Calculated properties

With HISS, we obtain for beryllium incorporated on the gallium sublattice in monoclinic gallia (Ga site in a shell of 4 O, mean radius 1.84 Å, charge states +1 and 0 with net moments of 2 μB and 1 μB respectively) (remark: the same atoms are lower as another defect) a mass-weighted displacement ΔQ between charge states +1 and 0 of 2.88 amu^½ Å and a maximum displacement of any atom between the q = +1 and q = 0 geometries of 0.24 Å.

With r2SCAN meta-GGA, we obtain for an interstitial O atom close to the interface of a-Al2O3 with bixbyite-type In2O3(001) (2.7 Å into the amorphous Al2O3 from interface 2, bonded to 1 Al + 1 In + 1 O at charge +2, bonded to 3 Al at charge -2) (remark: one site in one model; not converged with the cell's size; its depth differs with its charge; the same calculation in HSE06 missed its lab check) a U_eff (q = +1) of -0.12 eV.